crystal; space group; system; theory; result
lithium gold phosphide LiAu2P2; I4/mmm; -; GGA-PBE; average DOS within approximately ±0.2 eV of the Fermi level 0.225 states/eV per atom
CuPd5P2As2; Fmm2; -2.4% biaxial strain in the (010) plane; GGA-PBEsol; "maximum first-shell bond length around copper 2.847 Å; out-of-plane strain normal to (010) 2.782 %"
KNiZn3F9; P-6c2; -; PBE+U; atomic volume 17.8 A^3/atom
ordered GaSb0.25As0.5P0.25; P-42m; -; mBJ; average electron effective mass 0.12 m0